Calculated properties

Crystal, System, Method, Remark, Polar cation–anion off-centring along the film normal in cation layer 8 [Å]
zero-bias junction of FE Hf0.5Zr0.5O2(001) (Pca2_1) with N-terminated TiN(111) on both sides, "8 cation planes thick, ordered alloy, rock-salt TiN strained to fit the film, abrupt single-domain model, polarization counted from cubic fluorite, with 1/2 O added and 1/2 H added for each outermost cation at its top interface, polarized toward the top interface, planes counted from the interface that the polarization points away from", r²SCAN+rVV10, not checked against measurements; an electrode reconstructed, 0.31